Simulation summary

We ran DFT (r2SCAN) on Mn₃Ge₂(011̄2) (R3̄m) and found that its surface energy is 1.17 J/m2.